PBE gives AlVLi2O4 [P2/m] a largest on-site spin moment of 1.798 Bohr magnetons.

HSE06@PBE gives SnGeSi2O8 [Imm2] a theoretical energy band gap of 4.64 eV.